First-principles data

Calculations on the reaction N-H* + MoO2Br2 → N-MoOBr2(OH)* on AlN(0001), with NH2 on three in four of the top Al atoms and NH3 on the rest (1.00 nm² cell) with rev-vdW-DF2//r2SCAN+rVV10 (remark: r2SCAN+rVV10 missed its lab check on barriers; a lower path may exist; a proton moves first, over the path's highest saddle; the polar slab has an unscreened field) yield a transition-state energy of a proton's move on adsorption (relative to the separated reactants) of 0.11 eV.